Computed values

Task: estimate the r2SCAN-D4/SMD//B3LYP-D4 with no outer waters result for the formation of [Ti(C3H2O4)2(OH)2]²⁻ from [TiO(C3H2O4)(OH)2]²⁻ and C3H4O4 in aqueous solution with release of H2O (ligand, in any protonation state: malonate) (remark: not checked against measurements, and ωB97M-V/SMD's mean absolute error on binding constants is 9.3 log units).
Answer: log10 of the equilibrium constant at 25 °C 14.8

Task: estimate the HISS result for an N vacancy near the pseudomorphic Al0.5Ga0.5N/GaN(0001) interface (Al0.5Ga0.5N side of interface 1, which is the Ga-polar (0001) face of GaN, 6.1 Å in, 2 Al + 2 Ga nearest neighbours) (remark: one site in one model; a metastable level in HSE06; the same calculation in HSE06 missed its lab check).
Answer: transition level above valence band of GaN (+3/+2) 1.01 eV and transition level above valence band of GaN (+2/+1) 0.97 eV